Simulation summary

CdHgZnTe₃ (#156), (0001) in-plane biaxial strain of -3.6% by r²SCAN → calculated energy band gap 0.44 eV
Lu₂Bi₂AsCl (#156) by PBE+D3(BJ) → V/N 27.5 Å³ per atom
Ag₂CrI₆O₁₈ (#148) by PBE+U → E_form -0.87 eV/atom
AlB₅P₆ (#187) by PBE+D3(BJ) (remark: without LO-TO splitting) → highest-frequency Γ mode without LO–TO splitting 946 cm-1
Ti2Ta2NbVC6 (Amm2), -4.5% uniaxial strain along [001], other dimensions held by CHGNet 0.3.0 (machine-learned potential) → E_strain 29.59 meV atom⁻¹, uniaxial tensile stress (negative in compression) -22.19 GPa
Mo₃SnS₈ (#187), (0001) in-plane biaxial strain of +1% by r2SCAN+D3(BJ) → V/N 19.3 Å³ per atom
B2 HfCo (#221), using the HfRu cell parameters by PBE → net magnetization 0.47 μB/atom
GaAl₂BAs₄ (#25) by MACE-MPA-0 (machine-learned potential) → E_form -0.20 eV/atom
rhombohedral bismuth iron oxide (#161), (0001) in-plane biaxial strain of -2.25% by SCAN (remark: doubtful) → hole effective mass (harmonic mean over directions) 1.519 m₀
β-Ge3N4 (P63/m) by PBE → ΔE relative to P31c 2.68 meV atom⁻¹
ordered GaSb₀.₇₅P₀.₂₅ (#215) by PET-OMAD-S (machine-learned potential) → E_form -0.16 eV/atom
ordered HgSe₀.₅Te₀.₅ (#160) by Stillinger-Weber (force field) → minimum optical phonon frequency ω_min at the Γ point (imaginary modes negative) 41.24 cm-1
Ni₃SSe₂ (#63) by r²SCAN → near-Fermi-level density of states (DOS, window half-width ≈ 0.4 eV) 1.004 states/eV per atom
ordered Sn₀.₂₅Si₀.₇₅O₂ (#5) by SevenNet-0 (machine-learned potential) → V/N 16.5 Å³ per atom
ScY₂AlO₆ (#146) by SevenNet-l3i5 (machine-learned potential) → C44 70.46 GPa, Poisson's ratio ν_H in the Hill approximation 0.319, polycrystalline longitudinal sound velocity 7.341 km/s, shear sound speed (polycrystalline) 3.783 km/s, Θ_D (elastic) 544.4 K
TiAl (P-6m2), +2% biaxial strain in the (0001) plane, other dimensions held by PBE → calculated energy band gap 0.00 eV; vs experiment: unstrained TiAl (phase not stated): band gap = 0 eV (metallic, no gap)